| compound | space group | case | theory | length of lattice vector a [Å] | lattice constant c [Å] | avg. dopant–NN distance (6 neighbors) [Å] | volume change per atom [%] |
|---|---|---|---|---|---|---|---|
| NbP | I41md | Se substituting for P, 5.56% Se | r2SCAN | 3.339 | 11.50 | 2.594 | 0.631 |